According to DFT (PBEsol), a symmetric [1-10] tilt grain boundary on the (112) plane of C11b MoSi2 containing Ni in place of Si (solute concentration per unit boundary area: 1.22 nm⁻²) (remark: not checked against measurements) has a ΔE_seg, most stable site, referenced to the like site in bulk MoSi2 (negative for binding) of -1.15 eV.